1. melt-quenched amorphous InGaZnO₄ (quench rate 270 K/ps), Zn atom (bonded to 4 O; 3.03 Å from the defect) at interstitial H (charge +1; as a hydroxyl; nearest metals In at 2.4 Å, In at 2.6 Å, Zn at 2.8 Å, Zn at 2.8 Å and Ga at 2.8 Å): HSE06 on r²SCAN geometries (remark: such values missed their lab check; a learned potential made the glass) quadrupole coupling C_Q of ⁶⁷Zn 25.2 MHz
2. methylated a-SiO₂ representing SiOCH, with surface densities of 2.8 nm⁻² for Si-CH₃ and 1.4 nm⁻² for OH, reaction O-H* + Ru(EtCp)(dmpd) → O-Ru(EtCp)* + Hdmpd (Ru(EtCp)(dmpd) = (2,4-dimethylpentadienyl)(ethylcyclopentadienyl)ruthenium) at a full inhibitor layer of butylphosphonic acid (bound by BuPO3H2 + OH* → PC4H10O3* + H2O; 0.7 per nm²), 1.45 nm² cell: HSE06-D3(BJ)//r²SCAN+rVV10 (remark: not checked against measurements; one patch of a glass that a learned potential made; the slab may have a lower form; the top may be a constrained point on the way into the layer) transition-state energy (relative to the separated reactants) 1.34 eV, shift of the transition-state energy by the inhibitor (inhibited less uninhibited surface, each at its best site) 1.01 eV
3. adsorbate-free W (110) facet, Cl atom (bonded to 3 W of the surface) of adsorbed atomic Cl, coverage 0.88 per nm²: r²SCAN on r²SCAN+rVV10 geometries Bader charge of Cl (ground state) -0.63 e, Bader charge of Cl (with the core hole, counting its charge) -0.13 e, adsorbate's gain of Bader electrons with the core hole (which overstates the charge transfer) 0.49
4. O at the (11-22)[1-100] symmetric tilt grain boundary in hcp Ru, most stable interstitial site, one solute atom per 0.95 nm²: DFT (r2SCAN) (remark: this method missed its lab check) segregation energy from an interstitial site in bulk Ru (negative if bound) -0.67 eV
5. initially bare monoclinic HfO2(-111), then modified (O replaced by 2 Cl: 0.8 per nm²), recoil ejection of Cl from the surface, kick along the outward normal to the Cl atom, which has 2 Cl-Hf bonds to the surface and lies 0.20 Å below the highest atom, 1.31 nm² cell at 0 K: r²SCAN molecular dynamics (remark: not checked against measurements; the fragment may still share charge with the slab where its flight was stopped) threshold recoil energy 6.40 eV, ratio of the threshold recoil energy to the frozen-atom removal energy 1.12
6. c-[C(CHCH)CHCHCHCHCH]* + O* → c-[C(CHC)CHCHCHCHCH]* + OH* on Mo(111): harmonic transition-state theory on RPBE//rev-vdW-DF2 log10 of the forward rate constant in s⁻¹ (200 °C, per site at unit coverages) 9.2, log10 of the forward rate constant in s⁻¹ (300 °C, per site at unit coverages) 10.0, log10 of the forward rate constant in s⁻¹ (400 °C, per site at unit coverages) 10.5, log10 of the backward rate constant in s⁻¹ (300 °C, per site at unit coverages) 8.1
7. Si(100)(2×1)-H (one H atop each dimer atom) with 6.8 Cl per nm² substituted for H, removal of one surface atom as SiCl2(g), 1.18 nm² cell: RPBE//r²SCAN+rVV10 (remark: not checked against measurements; an upper bound) removal energy (at the easiest site found, with any ligands taken from the surface) 4.00 eV
8. the reaction Ir(EtCp)* + O* → Ir* + cyclo[C(CH2CH3)(O)CHCHCHCH]* on Ir(111): RPBE//rev-vdW-DF2 (remark: the saddle is only one stage's, and another may be higher; the barrier may be too low, as DFT didn't follow the whole path; DFT didn't follow the whole path) activation barrier from the separately adsorbed reactants 2.82 eV
9. the reaction SiN(CH3)2* + H* → HN(CH3)2* + Si* on Si-terminated C54-TiSi2(111): harmonic transition-state theory on RPBE//rev-vdW-DF2 (remark: the saddle is only one stage's, and another may be higher; DFT didn't follow the whole path) log10 of the forward rate constant in s⁻¹ (200 °C, per site at unit coverages) 1.5, log10 of the forward rate constant in s⁻¹ (300 °C, per site at unit coverages) 3.4, log10 of the forward rate constant in s⁻¹ (400 °C, per site at unit coverages) 4.8
10. gaseous CuCl(SMe2), name: chloro(dimethyl sulfide)copper: binary-encounter-Bethe (BEB) theory on Hartree-Fock orbitals with an ωB97M-V threshold (remark: not checked against measurements; its ionization threshold is unsure; Hartree-Fock's electronic state may differ from DFT's) total electron-impact ionization cross section at 70 eV 14.6 Å², total electron-impact ionization cross section at 100 eV 14.6 Å², total electron-impact ionization cross section at 200 eV 12.2 Å², total electron-impact ionization cross section at 500 eV 7.62 Å², total electron-impact ionization cross section at 1000 eV 4.77 Å²
11. gaseous InMe2(Me-amd)⁺, doublet, cation of: (N,N'-dimethylacetamidinato)dimethylindium: ωB97X-D3(BJ) Hirshfeld charge on the In atom 0.66 e, Hirshfeld charge on each methyl ligand -0.10 e, Hirshfeld charge on the N,N'-dimethylacetamidinato ligand 0.54 e, Hirshfeld spin population on the In atom 0.01, Hirshfeld spin population on each methyl ligand 0, Hirshfeld spin population on the N,N'-dimethylacetamidinato ligand 0.99
12. Cu (Fm-3m), In-Pd pair (In on Cu's site and Pd on Cu's site), 108-site supercell, 2.63 Å apart, on lattice sites 2.53 Å apart, sharing 4 host neighbours: DFT (r2SCAN) shortest Pd-Cu distance 2.53 Å, displacement of Pd off the lattice site 0.06 Å
13. reaction of H₃PO₄ with GeF₃–OGe(OH)₃ (model compound for GeO₂) that cleaves the Ge–O linkage in aqueous solution, 3 further explicit waters, etchant at 1 mol/L, associative path: ωB97M-V/SMD//B3LYP-D4 (remark: this method missed its lab check) electronic energy of the reactant complex relative to the separated reactants -53.2 kJ/mol, electronic energy of the first intermediate relative to the separated reactants (adduct) -112.2 kJ/mol, electronic energy of the second transition state relative to the separated reactants (Ge-O forms) -90.4 kJ/mol, electronic energy of the second intermediate relative to the separated reactants (adduct) -140.6 kJ/mol, electronic energy of the third transition state relative to the separated reactants (2 H transfers) -92.3 kJ/mol, electronic energy of the third intermediate relative to the separated reactants (adduct) -117.3 kJ/mol
14. parallel bilayer WSe₂ on the sliding pathway with initial state AbA BcB and final state AbA CaC, sites lettered from the bottom, anions in capitals: r²SCAN+rVV10 (remark: not checked against measurements) interlayer binding energy 21.25 meV/Å², sliding barrier 14.36 meV per unit cell, sliding barrier per area 1.519 meV/Å², peak interlayer shear stress 401 MPa, 2D elastic constant C11 of one layer 132.2 N/m, 2D elastic constant C12 of one layer 25.9 N/m
15. a-In-Ga-O (cation ratio In:Ga = 2:1), O atom (bonded to 3 In and 1 Ga at 1.94 to 2.34 Å), defect-free, quenched sample 1: HSE06 on r²SCAN geometries (remark: such values missed their lab check; a learned potential made the glass) quadrupole coupling C_Q of ¹⁷O 2.66 MHz
16. ZrB₂ (zirconium diboride) (P6/mmm, no. 191), AlB2-type structure, in shear on (11-20) along [0001], other stresses relaxed: RPBE true shear stress (at 21% shear strain) 41.2 GPa